Ta(110) with 7.3 F per nm² on its terrace, etch step *TaO + *F → TaOF(g) (the Ta is an adatom, and takes F from the terrace), 1.23 nm² cell by transition-state theory on r2SCAN+rVV10 (remark: not checked against measurements; the products lie above the transition state) -> log10 of the rate constant for crossing the barrier (in s⁻¹) at 25 °C 3.5, log10 of the rate constant for crossing the barrier (in s⁻¹) at 250 °C 7.8, log10 of the rate constant for crossing the barrier (in s⁻¹) at 600 °C 10.1